Compound  Symmetry  System  Theory  Remark  Result
pseudomorphic Ge on Si(001)  -  Ge atom (bonded to 4 Ge at 2.42 Å; 8.0 Å into the Ge from the interface) in a stack  PBEsol ΔSCF on HSE06 geometries  atoms' shifts narrowly missed their lab check; one small model of the interface  Ge 2p chemical shift from the average binding energy in the bulk-like region of the elemental Ge 0.00 eV; Ge 2p binding energy shift without final-state screening, measured from the average line inside the germanium 0.00 eV; final-state contribution to the Ge 2p core-level shift relative to the mean line inside the germanium 0.00 eV
rutile GeO2  P42/mnm  Si on Ge's site, charge 0, atom: Ge with 6 O at 1.89 to 1.90 Å, 2.8 Å from the defect  r²SCAN ΔSCF  such values missed their lab check  Ge 2p BE shift vs. pristine crystal 0.05 eV; initial-state term of ΔE_B(Ge 2p) (defective minus perfect crystal) 0.05 eV; final-state contribution to the Ge 2p core-level shift relative to the perfect crystal 0.00 eV
β-Si3N4  P63/m  Ge on Si's site next to P on Si's site, charge +1, atom: Ge with 4 N at 1.81 to 1.88 Å, part of the defect  PBEsol ΔSCF on r²SCAN geometries  such values missed their lab check  Ge 2p core-level shift with respect to Ge_Si in the 0 charge state 0.66 eV
diamond-cubic germanium  -  substitutional Pt dopant (Pt_Ge), at the measured lattice, charge -2, atom: Ge with 1 Pt at 2.37 Å and 3 Ge at 2.42 to 2.46 Å, 2.4 Å from the defect  PBEsol ΔSCF on r²SCAN geometries  such values missed their lab check; one k-point can split like atoms by about 0.3 eV; less sure, as charge may have moved towards the hole  Ge 2p BE shift vs. pristine crystal -0.86 eV